DFT (PBEsol) predicts that monoclinic Ge6Si5C5 [Cm] (at 4 gigapascals) has a density of states within about 0.4 eV of the Fermi energy of 0.223 states/eV per atom.
DFT (r2SCAN) gives triclinic Si4CSn2Ge [P1] (Cm chemical order, 100% hetero-pairs) a density of states within about 0.4 eV of the Fermi energy of 0.162 states/eV per atom.
hybrid DFT (HSE06) gives tetragonal TiCoNiAl [P4_222] a density of states within about 0.4 eV of the Fermi energy of 0.531 states/eV per atom.
MVS predicts that Ti3VCr2N2 [P-3m1] (remark: doubtful) has a density of states within about 0.4 eV of the Fermi energy of 0.663 states/eV per atom, a spin polarization around the Fermi energy of 19.30 % and a highest spin magnetic moment among all atomic sites of 3.295 μ_B.
DFT (r2SCAN) predicts that monoclinic Ag3Rh3Ir6Al4 [Cm] (at 8 gigapascals) has a density of states within about 0.4 eV of the Fermi energy of 0.782 states/eV per atom.
hybrid DFT (HSE06) gives Mg2Ge [Pnma] (-1.6% biaxial strain in the (001) plane) a density of states within about 0.4 eV of the Fermi energy of 0.129 states/eV per atom.
hybrid DFT (HSE06) predicts that Sc3CoAg2 [Cmmm] (+1.2% biaxial strain in the (001) plane) has a density of states within about 0.4 eV of the Fermi energy of 0.556 states/eV per atom, a strain energy E_s of 2.047 meV/atom and a mean in-plane stress σ_∥ (positive = tensile) of 1.463 GPa.
HSE12s predicts that orthorhombic Co5Al6 [Immm] (under uniaxial strain of +0.8% in the [100] direction) has a density of states within about 0.4 eV of the Fermi energy of 0.246 states/eV per atom, a strain energy E_s of 0.821 meV/atom and a uniaxial normal stress (compression negative) of 2.747 GPa.